{"formula": "HgZn3STe3", "sg": "P3m1", "case": "(11-20) surface, 8.5 Å film", "xc": "DFT-r2SCAN", "ionization energy [eV]": 5.5}
{"formula": "ordered Rb0.5Li0.5Br (100) surface", "sg": "Immm, orthorhombic", "case": "10.7 Å thick", "xc": "vdW-DF3-opt2", "EA [eV]": 2.4}
{"formula": "SrCa3Ru2Ga2", "sg": "Cm, monoclinic", "xc": "PET-OMAD-S (machine-learned potential)", "polycrystalline transverse sound velocity [km/s]": 2.198, "ΘD (elastic) [K]": 237.8}
{"formula": "Mn3CrPt12", "sg": "Im-3m", "xc": "DFT (LDA)", "polycrystalline transverse sound velocity [km/s]": 2.383, "ΘD (elastic) [K]": 328.9}
{"formula": "LiCdPSe4 (100) surface", "sg": "I-4, tetragonal", "case": "9.3 Å thick", "xc": "HISS+SOC", "theoretical bandgap [eV]": 3.3}
{"formula": "magnesium hexafluorozirconate (MgZrF6)", "sg": "Fm-3m, cubic", "case": "substitutional Hf on the Zr site (Hf_Zr), 1 of 4 replaced", "xc": "M05-2X", "theoretical width of the largest electronic gap close to EF [eV]": 13.27, "theoretical energy gap between occupied and unoccupied states [eV]": 13.27}
{"formula": "Mg2Ti4CN", "sg": "P-3m1, trigonal", "case": "substitutional B on the C site (B_C), 1 of 4 replaced", "xc": "DFT-HSE06", "near-Fermi-level density of states (DOS, window half-width ≈ 0.4 eV) [states/eV per atom]": 0.463}
{"formula": "FeCo4Al5 (110) surface", "sg": "P4/mmm, tetragonal", "case": "4.0 Å thick", "xc": "DFT-PBEsol", "near-Fermi-level density of states (DOS, window half-width ≈ 0.2 eV) [states/eV per atom]": 1.258, "spin polarisation in the vicinity of the Fermi level [%]": -46.19, "highest spin moment of any atom [Bohr magnetons]": 2.180}
{"formula": "HfAuAg", "sg": "P4/nmm, tetragonal", "xc": "DFT-PBEsol", "near-Fermi-level density of states (DOS, window half-width ≈ 0.2 eV) [states/eV per atom]": 0.455, "shear modulus (VRH average) [GPa]": 54.14, "Young's modulus (Voigt–Reuss–Hill average) [GPa]": 144.1, "C11 [GPa]": 178.6, "C12 [GPa]": 129.5, "C13 [GPa]": 117.4}
{"formula": "Zr2TiS3Se3", "case": "substitutional Sc on the Zr site (Sc_Zr) (next to 3 S and 3 Se) in a sheet, 1 of 6 replaced", "xc": "DFT-HSE06", "theoretical width of the largest electronic gap close to EF [eV]": 0.960, "theoretical energy gap between occupied and unoccupied states [eV]": 0.000}
{"formula": "NaGaAs (001) surface", "sg": "C2/m, monoclinic", "case": "21.3 Å thick", "xc": "HISS", "EA [eV]": 2.1}
{"formula": "Sc3Ru2IrAl3", "sg": "P-62m", "xc": "DFT-HSE06", "near-Fermi-level density of states (DOS, window half-width ≈ 0.4 eV) [states/eV per atom]": 0.519}
{"formula": "W2TiMoTe8", "sg": "P3m1", "xc": "BEEF-vdW", "near-Fermi-level density of states (DOS, window half-width ≈ 0.4 eV) [states/eV per atom]": 0.288}
{"formula": "PdNi2Ge2", "sg": "P1", "case": "Au substituting for Pd (12-fold site), 1 in 6", "xc": "DFT-r2SCAN", "a [Å]": 3.685, "b-axis length [Å]": 5.292, "lattice parameter c [Å]": 6.950, "doped-site bond distance d_avg, averaged over the 12 nearest neighbours [Å]": 2.779, "per-atom volume change ΔV/V0 [%]": 0.887}
{"formula": "ScSeCl", "case": "sheet", "xc": "HSE12", "EA [eV]": 4.0}
{"formula": "Mg2ScPd", "sg": "Cmcm", "case": "Ta substituting for Sc, 1 in 6", "xc": "DFT-r2SCAN", "substitution energy [eV]": 2.2}
{"formula": "LaTi2Zn9", "sg": "C2/m", "case": "neutral Ti vacancy, 36-atom cell", "xc": "HISS", "near-Fermi-level density of states (DOS, window half-width ≈ 0.4 eV) [states/eV per atom]": 0.300, "spin polarisation in the vicinity of the Fermi level [%]": -5.32, "total spin moment per cell [Bohr magnetons]": 7.777, "highest spin moment of any atom [Bohr magnetons]": 1.336}
{"formula": "CdSiN2", "sg": "Pna2_1, orthorhombic", "xc": "DFT-PBEsol", "ΔHf [eV per atom]": -0.7}
{"formula": "SrY3In4", "sg": "P4/mmm, tetragonal", "case": "neutral Sr on the Y site (Sr_Y) (site 3 of 3), cell size N_atoms = 32", "xc": "r2SCAN+SOC", "near-Fermi-level density of states (DOS, window half-width ≈ 0.4 eV) [states/eV per atom]": 0.536}
{"formula": "Mg2HgS3", "sg": "Fdd2", "case": "(010) surface, 6.1 Å film", "xc": "DFT-PBEsol", "ionization energy [eV]": 6.1}
{"formula": "InMn2GaO6", "sg": "R3, rhombohedral", "xc": "r2SCAN+rVV10", "highest spin moment of any atom [Bohr magnetons]": 4.097}
{"formula": "LaYNi2Ge4", "sg": "Amm2, orthorhombic", "xc": "SevenNet-0 (machine-learned potential)", "remark": "without LO-TO splitting", "maximum zone-center phonon frequency (no LO-TO splitting) [1/cm]": 288}
{"formula": "Pd7SnP2Te2", "sg": "I4/mmm, tetragonal", "case": "substitutional S on the P site (S_P), 12.5% S-doped", "xc": "rev-vdW-DF2", "near-Fermi-level density of states (DOS, window half-width ≈ 0.4 eV) [states/eV per atom]": 0.414}
{"formula": "HoH2O2Cl", "sg": "P21/m", "xc": "mBEEF", "net magnetic moment μ [μ_B/atom]": 0.7}
{"formula": "Co2AgAl4 (11-20) surface", "sg": "R-3m, rhombohedral", "case": "7.0 Å thick", "xc": "DFT-r2SCAN", "near-Fermi-level density of states (DOS, window half-width ≈ 0.2 eV) [states/eV per atom]": 0.490, "spin polarisation in the vicinity of the Fermi level [%]": -22.48, "highest spin moment of any atom [Bohr magnetons]": 1.527}
{"formula": "Zr3GaO", "sg": "Cmcm, orthorhombic", "xc": "DFT-HSE06", "near-Fermi-level density of states (DOS, window half-width ≈ 0.4 eV) [states/eV per atom]": 0.407}
{"formula": "GaAlSeS", "sg": "P3m1", "case": "sheet, 1 layer", "xc": "DFT-r2SCAN", "remark": "doubtful", "EA [eV]": 3.3}
{"formula": "CdHg2S3 (010) surface", "sg": "Imm2, orthorhombic", "case": "12.4 Å thick", "xc": "PET-OMat-S (machine-learned potential)", "surface energy [J/m²]": 0.2}
{"formula": "HfZrVS6", "case": "substitutional Cr on the vanadium site (Cr_V) in a sheet, 1 of 4 replaced", "xc": "DFT-HSE06", "remark": "doubtful: the moment doesn't fit the electron count, so bands are partly filled on this k-mesh", "theoretical width of the largest electronic gap close to EF [eV]": 0.928, "theoretical energy gap between occupied and unoccupied states [eV]": 0.000, "total spin moment per cell [Bohr magnetons]": 5.999, "highest spin moment of any atom [Bohr magnetons]": 2.864}
{"formula": "CaAu6Si2", "sg": "P4/mmm", "case": "neutral Si vacancy, 36-atom cell", "xc": "DFT-r2SCAN", "near-Fermi-level density of states (DOS, window half-width ≈ 0.4 eV) [states/eV per atom]": 0.302}
{"formula": "Hg2Zn5S6Se", "sg": "Cm", "xc": "r2SCAN50", "theoretical width of the largest electronic gap close to EF [eV]": 4.422, "theoretical energy gap between occupied and unoccupied states [eV]": 4.422}
{"formula": "GdSI", "sg": "Pmmn", "case": "sheet, 1 layer", "xc": "rVV10", "EA [eV]": 5.0}